Calculations on YInGaN₃ (#107) with SevenNet-l3i5 (machine-learned potential) yield a frequency of the lowest Γ-point optical mode (negative values denote imaginary frequencies) of -240.8 cm^-1.
Calculations on ordered Ga₀.₂Al₀.₈P₀.₆As₀.₄ (#44) (biaxially strained by +3% in the (001) plane, cell otherwise fixed) with GGA-PBE yield an average nearest-neighbor distance of 2.449 Å, a smallest first-neighbour distance of phosphorus of 2.432 Å and a maximum first-shell bond length around phosphorus of 2.455 Å.
Calculations on ordered ZnS₀.₅Se₀.₅ (#156) (+1.5% biaxial strain parallel to (0001)) with Stillinger-Weber (force field) yield a volume per atom of 21.8 Å³/atom.
Calculations on ZnMnS₂ (#160) with SevenNet-0 (machine-learned potential) (remark: not the ground state) yield a shear modulus (VRH average) of 20.59 GPa, an aggregate Young's modulus Y (VRH) of 55.79 GPa, a second-order elastic constant C11 of 94.26 GPa, a second-order elastic constant C12 of 50.08 GPa, a second-order elastic constant C13 of 45.42 GPa and a second-order elastic constant C33 of 105.8 GPa.
Calculations on LaBi2Pb (P4/mmm) with GGA-PBEsol yield a D(E) averaged from about 0.2 eV below to about 0.2 eV above EF of 0.603 states/eV per atom and a Fermi-surface average of vF of 6.577 10⁵ m/s.
Calculations on Mg2SiO4 (Pbam) (at 7.5 GPa) with SCAN (remark: doubtful: it includes the strain energy of another functional's geometry) yield an enthalpy relative to the Pnma phase of 95.18 meV atom⁻¹.
Calculations on K₂AuGaH₆ (#225) (pressure: 3 GPa) with revPBE+D3(BJ) yield a D(E) averaged from about 0.2 eV below to about 0.2 eV above EF of 0.120 states/eV per atom.
With GGA-PBE, we obtain for ZrSiC₂ (#8) (pressure: 6 GPa) a lattice constant a of 26.94 Å, a unit-cell parameter b of 3.213 Å, a cell length c of 5.498 Å, a ρ_calc of 5.003 g/cm³, an average nearest-neighbor distance of 1.979 Å and a smallest first-neighbour distance of silicon of 1.790 Å.